[HSE06] rhombohedral ordered Sc₀.₄Ga₀.₂Al₀.₄N (R3̄m): formation energy = -1.31 eV/atom
[r2SCAN] CdO, (101̄0) surface slab, ~13 Å thick: electron affinity χ = 5.28 eV
[MACE-MPA-0+D3(BJ) (machine-learned potential)] orthorhombic PtK₂I₃Br (Amm2): V/N = 39.0 Å3/atom
[HLE16] 16H polytype of CdI₂ (P6₃mc), atomically thin sheet, 2 monolayers: electron affinity χ = 4.77 eV
[r2SCAN] Sc2HfRu3 (P-3m1), Ni substituting for Ru (next to 1 Hf and 7 Sc), 1 in 18: lattice constant a = 4.530 Å, length of lattice vector c = 11.07 Å, average bond length at the dopant site (8 nearest neighbors) = 2.776 Å, relative change in volume per atom = -0.217 %
[PBEsol+SOC] BaO, (101̄0) surface slab, t ≈ 8 Å, outermost Ba atoms replaced with Pb: electron affinity χ = 3.45 eV
[r2SCAN] tetragonal Pt₁₂NbTi₃ (P4/mmm), neutral vacant titanium site (site 2 of 2), 32-atom supercell, referenced to the pure elements: energy of formation = 2.49 eV
[HSE06] orthorhombic PdRbCsS₂ (Imm2), (010) face, 11.0 Å thick layer: electron affinity χ = 3.03 eV
[HSEsol] tetragonal AuAgCs₂Cl₂Br₄ (I4/mmm): computed min. direct gap = 1.564 eV
[PBEsol] tetragonal Al₅PdRh₄ (P4/mmm): elastic stiffness c33 = 265.2 GPa, elastic stiffness c44 = 112.6 GPa, Poisson's ratio (Hill) = 0.296, longitudinal wave speed cL in a polycrystal = 6.362 km s⁻¹, polycrystalline shear wave velocity = 3.424 km s⁻¹, Debye temperature from elastic wave velocities = 479.9 K
[HSE06] β-PbO₂ (P4₂/mnm), (100) face, 5.0 Å thick layer: electron affinity χ = 6.86 eV
[HSE06] rhombohedral NbKO₃ (remark: doubtful: two programs disagree under PBEsol): computed largest spacing between adjacent energy levels near the Fermi level = 3.816 eV, computed energy gap between occupied and unoccupied states = 3.816 eV
[r2SCAN+rVV10] Ba3Ti2PbO9 (P-3m1): computed largest spacing between adjacent energy levels near the Fermi level = 2.460 eV, computed energy gap between occupied and unoccupied states = 2.460 eV
[HSE06] orthorhombic AlBiAg₂S₄ (Pmn2₁), substitutional mercury on the silver site, 1-in-8 replacement: computed largest spacing between adjacent energy levels near the Fermi level = 1.381 eV, computed energy gap between occupied and unoccupied states = 0.000 eV
[HSE06] GeSi5 (P21/m), (010) surface, 5.8 Å film, hydrogen-capped: computed min. direct gap = 2.131 eV, surface energy γ relative to the bulk crystal and gas-phase H₂ = 0.129 J/m2
[HSEsol] tetragonal La₂Mg (P4/mmm), (110) face, 10.6 Å thick layer: DOS near EF (about ±0.2 eV) = 1.040 states/eV per atom
[PBEsol] tetragonal Ir₅MoV₄ (P4/mmm), (101) face, 8.1 Å thick layer: DOS near EF (about ±0.2 eV) = 1.011 states/eV per atom
[r2SCAN+SOC] monoclinic Mo₄V (C2/m), (010) face, 4.4 Å thick layer: DOS near EF (about ±0.2 eV) = 1.130 states/eV per atom
[PBEsol] hexagonal Zn₂CuIrBa₄ (P6̄m2): elastic stiffness c33 = 21.44 GPa, elastic stiffness c44 = 3.45 GPa, Poisson's ratio (Hill) = 0.338, longitudinal wave speed cL in a polycrystal = 2.278 km s⁻¹, polycrystalline shear wave velocity = 1.126 km s⁻¹, Debye temperature from elastic wave velocities = 115.0 K
[vdW-DF-cx] TeO3 (R-3c), Zr substituting for Te, 1 in 8: total magnetic moment per cell = 1.999 Bohr magnetons, highest spin magnetic moment among all atomic sites = 0.118 Bohr magnetons
[r2SCAN] tetragonal CdSc₂Se₄ (I4₁/amd), substitutional hafnium on the scandium site, 1-in-8 replacement: computed largest spacing between adjacent energy levels near the Fermi level = 0.849 eV
[LDA] Sn4GeSi7 (P1), Al substituting for Sn (site 2 of 4), 1 in 12 (remark: doubtful: it includes the strain energy of another functional's geometry): energy of substitution = -0.13 eV
[HSE06] monoclinic ordered Rb₀.₅K₀.₂₅Na₀.₂₅PbSb (Cm): computed band-gap energy = 0.55 eV
[r2SCAN] tetragonal AuIrSr₂C (P4/mmm), substitutional silicon on the carbon site, 1-in-6 replacement: DOS near EF (about ±0.4 eV) = 0.341 states/eV per atom